DFT results

HSE06 on r2SCAN geometries gives an O atom (bonded to 1 In, 1 Ga and 2 Zn; to 2 In and 2 Zn without the defect; 1.84 Å from the defect) at an O vacancy holding one H (charge +1; as H on metal; the missing O was bonded to 1 In, 1 Ga and 2 Zn; nearest metals Ga at 1.9 Å, In at 2.2 Å, Zn at 2.3 Å, Zn at 2.5 Å and Zn at 3.6 Å) in InGaZnO4 (amorphous, quench rate = 270 K/ps) (remark: such values missed their lab check; a learned potential made the glass; includes a lasting rearrangement of the glass; the sign means little, as η is near 1) a quadrupole coupling C_Q of ¹⁷O of -2.78 MHz.